Simulation summary

tetragonal YRhPO(100) surface (P4/nmm), 11.7 Å thick layer
functional: PBEsol+DMFT
long-time d-shell moment in the paramagnet (maximum over sites): 0.029 Bohr magnetons
largest instantaneous d-shell magnetic moment: 1.203 Bohr magnetons
mass enhancement factor: 1.046

rhombohedral BaHfAs₂(112̄0) surface (R3̄m), 6.0 Å thick layer
functional: HISS+SOC
remark: doubtful: it includes the strain energy of another functional's geometry
γ_surf: 0.96 J/m²

TaRu2Ge (I4/mmm), (100) surface, 8.3 Å film
functional: r2SCAN
electron work function: 4.54 eV

Hf3Zr3IrSb2 (P31m), Mo substituting for Zr, 1 in 9
functional: HSE06
DOS within ~0.4 eV of E_F: 0.448 states/eV per atom

orthorhombic Zr₅In(100) surface (Cmmm), 4.4 Å thick layer
functional: HSE12s
remark: doubtful: it includes the strain energy of another functional's geometry
γ_surf: 1.50 J/m²

delafossite AgInO₂, Sc_Ag, 1 of 7 replaced
functional: WC
remark: doubtful: it includes the strain energy of another functional's geometry
energy of substitution: -2.94 eV

monoclinic Pb₃Sn₃SeTe₅ (P2/m), In_Pb (next to 6 Te), 1 of 6 replaced
functional: HSE06
energy of substitution: 0.48 eV

monoclinic Mg₂HfGa₅ (C2/m), Sn_Ga (next to 8 Ga and 4 Hf), 1 of 20 replaced
functional: BEEF-vdW
DOS within ~0.4 eV of E_F: 0.392 states/eV per atom